Computed values

DFT-LDA gives Ba2BiTaO6 (Fm-3m) a lattice parameter a of 8.496 Å, a ρ_calc of 8.237 g/cm^3 and a mean nearest-neighbour distance of 2.205 Å.